First-principles data

| compound | space group | case | functional | result |
|---|---|---|---|---|
| ScHf2Fe9 | R-3m | +4.5% biaxial strain in the (0001) plane | PET-OMat-S (machine-learned potential) | strain energy per atom 40.84 meV atom⁻¹; average in-plane stress (tensile positive) 10.26 GPa |
| tetragonal Ag2ZnSiS4 | I-4, #82 | -3% biaxial strain in the (001) plane | DFT-r2SCAN | strain energy per atom 8.066 meV atom⁻¹; average in-plane stress (tensile positive) -2.087 GPa |
| rhombohedral Ag6SeO6 | R-3, #148 | +2% biaxial strain in the (11-20) plane | PET-OMat-S (machine-learned potential) | strain energy per atom 2.127 meV atom⁻¹; average in-plane stress (tensile positive) 1.177 GPa |
| rhombohedral In6AlP5Sb2 | R3m, #160 | -2.4% biaxial strain in the (0001) plane | MS-B86bl | strain energy per atom 12.76 meV atom⁻¹; average in-plane stress (tensile positive) -3.072 GPa |
| orthorhombic Mg4La2AuAg | Amm2, #38 | +3.6% biaxial strain in the (010) plane | PET-MAD-S 1.6 (machine-learned potential) | strain energy per atom 9.169 meV atom⁻¹; average in-plane stress (tensile positive) 1.356 GPa |
| tetragonal CoFe3Ni4 | P4/mmm, #123 | +4.5% shear strain between [100] and [001] | PET-OMat-S (machine-learned potential) | strain energy per atom 8.600 meV atom⁻¹; shear stress σ_s 5.531 GPa |
| HfNi2Si2 | I4/mmm | +0.75% uniaxial strain along [100] | PET-OMat-S (machine-learned potential) | strain energy per atom 0.319 meV atom⁻¹; uniaxial stress σ (positive in tension) 0.982 GPa |
| SrCaO2 | R-3m | +1% biaxial strain in the (0001) plane | rigid-ion Morse (force field) | strain energy per atom 1.382 meV atom⁻¹; average in-plane stress (tensile positive) 1.403 GPa |